Calculated properties

crystal; case; method; remark; q_Ga (IAO, ground state) [e]
SiO2 on GaN(1-100); "Ga atom (bonded to 3 N at 1.93 to 1.96 Å; 1.9 Å from the defect's centre; 4.4 Å into the GaN from the interface) (the lower in binding energy of 2 such) at an N vacancy (charge +1; 3.4 Å into the GaN from the interface) in a stack"; HSE06; one small model of the interface; 0.65
amorphous InGaZnO4 with an amorphous SiO2 overlayer; "Ga atom (bonded to 4 O at 1.81 to 1.91 Å; 3.8 Å from the defect's centre; 2.8 Å into the amorphous InGaZnO4 from the interface) at interstitial O (charge +2; 6.2 Å into the amorphous InGaZnO4 from the interface) in a stack"; HSE06; "one small model of the interface; includes a wider rearrangement of the stack; an unsure alignment; atoms move off their sites"; 1.03
Al0.25Ga0.75N grown pseudomorphically on GaN(0001); "Ga atom (bonded to 3 N at 1.95 to 2.00 Å; 1.9 Å from the defect's centre; 6.3 Å into the GaN from the interface at the Ga face (0001) of GaN) at an N vacancy (charge 0; spin moment 1 μB; 6.2 Å into the GaN from the interface at the N face (000-1) of GaN) in a stack"; HSE06; "one small model of the interface; the alloy is an ordered stand-in"; 0.63
amorphous InGa3Zn2O8 with an amorphous HfO2 overlayer; "Ga atom (bonded to 3 O at 1.81 to 1.91 Å and 1 Ga at 2.44 Å; 2.2 Å from the defect's centre; 6.6 Å into the amorphous InGa3Zn2O8 from the other interface) at an O vacancy with added 2 H (charge +2; 5.9 Å into the amorphous InGa3Zn2O8 from the interface) in a stack"; HSE06; "one small model of the interface; includes a wider rearrangement of the stack; atoms move off their sites; the passivant doesn't stay bonded at the defect"; 0.71